{"compound": "tetragonal ZnGeAs2(100)/cubic GaAs(100) interface, fit 2", "method": "r²SCAN+rVV10", "remark": "not checked against measurements", "valence offset (film less substrate) [eV]": 0.12, "conduction offset (film less substrate) [eV]": -0.21}
{"compound": "M'-GdTaO4(001)/rhombohedral MoS2(0001) interface", "method": "r²SCAN+rVV10 with HSE06 band edges", "remark": "4f levels left out", "valence offset (film less substrate) [eV]": -2.65, "conduction offset (film less substrate) [eV]": 1.54}